DFT results

Compound & Symmetry & Functional & Result \\
\hline
Sn2Te3 & P-31m, trigonal & r2SCAN+rVV10 & volumetric mass density 5.40 g/cc; E_hull (compound itself excluded from the hull) 122 meV/atom; cohesive energy E_c 3.00 eV atom⁻¹; N(E_F) 0.00 per eV per atom \\
sodium ditungstate (Na2W2O7) & Cmc2_1, orthorhombic & HSE06 & theoretical E_g (direct) 3.79 eV \\
Ag2BaSiTe4 & I222, orthorhombic & r2SCAN+rVV10 & volumetric mass density 5.88 g/cc; E_hull (compound itself excluded from the hull) 13 meV/atom; cohesive energy E_c 3.54 eV atom⁻¹ \\
Fe11Ga13O32 & P-1 & r2SCAN+U & shear modulus μ 78 GPa; modulus of elasticity in tension 207 GPa \\